Calculated properties

[PBEsol] GaAlNP (Cm), (010) surface, 5.2 Å film: mean distance to the nearest neighbour = 1.988 Å, distance between the film's outermost nuclei = 4.332 Å, shortest distance between two atoms = 1.824 Å
[rev-vdW-DF2] PdTaNbS6 (Cm): density of states within about 0.2 eV of the Fermi level = 0.157 states/eV per atom